With RPBE//rev-vdW-DF2, we obtain for F atom transfer from adsorbed SiF3I to the Si-terminated Mo3Si(110) surface, leaving SiF2I* (remark: not checked against measurements) a reaction energy (each species adsorbed separately) of -0.81 eV.